Simulation summary

Compound	Symmetry	Method	Result
Re2SrBa3O9	#176	r2SCAN shifted to the HSE06 gap	refractive index extrapolated to infinite wavelength 2.61; optical permittivity ε_opt 6.80; index of refraction n for 589 nm light 1.00; static electronic birefringence 0.947; Δn(589 nm) 1.812; threshold energy for direct absorption of 1 per micrometer 1.37 eV
Cu3MgV4O14	P1	r2SCAN shifted to the HSE06 gap	refractive index extrapolated to infinite wavelength 2.02; optical permittivity ε_opt 4.08; index of refraction n for 589 nm light 2.09; static electronic birefringence 0.199; Δn(589 nm) 0.225; Abbe's number 20
GaNi2YSr2O7	#46	r2SCAN+U shifted to the HSE06 gap	refractive index extrapolated to infinite wavelength 1.94; optical permittivity ε_opt 3.78; index of refraction n for 589 nm light 1.99; static electronic birefringence 0.013; Δn(589 nm) 0.019; Abbe's number 27
PdAg3Br7	#8	r2SCAN+rVV10 shifted to the HSE06 gap	refractive index extrapolated to infinite wavelength 2.89; optical permittivity ε_opt 8.35; index of refraction n for 589 nm light 2.29; static electronic birefringence 0.407; Δn(589 nm) 0.506; threshold energy for direct absorption of 1 per micrometer 1.13 eV
C8H10CoN4O6S2	#2	r2SCAN+rVV10 shifted to the HSE06 gap	refractive index extrapolated to infinite wavelength 1.81; optical permittivity ε_opt 3.29; index of refraction n for 589 nm light 1.85; static electronic birefringence 0.407; Δn(589 nm) 0.446; Abbe's number 29
C17H12O4	#2	r2SCAN+rVV10 shifted to the HSE06 gap	refractive index extrapolated to infinite wavelength 1.84; optical permittivity ε_opt 3.40; index of refraction n for 589 nm light 1.93; static electronic birefringence 0.481; Δn(589 nm) 0.585; Abbe's number 12
GaAcSe2	#11	r2SCAN+rVV10 shifted to the HSE06 gap	refractive index extrapolated to infinite wavelength 3.04; optical permittivity ε_opt 9.25; index of refraction n for 589 nm light 3.49; static electronic birefringence 0.176; Δn(589 nm) 0.369; threshold energy for direct absorption of 1 per micrometer 2.56 eV
BaF3	P21/m	r2SCAN shifted to the HSE06 gap	refractive index extrapolated to infinite wavelength 1.72; optical permittivity ε_opt 2.95; index of refraction n for 589 nm light 1.80; static electronic birefringence 0.535; Δn(589 nm) 0.690; threshold energy for direct absorption of 1 per micrometer 3.44 eV
NiZnSrF6	#163	r2SCAN+U shifted to the HSE06 gap	refractive index extrapolated to infinite wavelength 1.48; optical permittivity ε_opt 2.18; index of refraction n for 589 nm light 1.48; static electronic birefringence 0.008; Δn(589 nm) 0.008; Abbe's number 81
YGdO2Se	#156	r2SCAN shifted to the HSE06 gap	refractive index extrapolated to infinite wavelength 2.24; optical permittivity ε_opt 5.04; index of refraction n for 589 nm light 2.32; static electronic birefringence 0.039; Δn(589 nm) 0.041; Abbe's number 24
CoCu2YSr2O7	#69	r2SCAN+U shifted to the HSE06 gap	refractive index extrapolated to infinite wavelength 2.19; optical permittivity ε_opt 4.81; index of refraction n for 589 nm light 2.35; static electronic birefringence 0.238; Δn(589 nm) 0.362; Abbe's number 8.3
NbFeO3F	#11	r2SCAN+U shifted to the HSE06 gap	refractive index extrapolated to infinite wavelength 2.04; optical permittivity ε_opt 4.18; index of refraction n for 589 nm light 2.11; static electronic birefringence 0.175; Δn(589 nm) 0.191; Abbe's number 22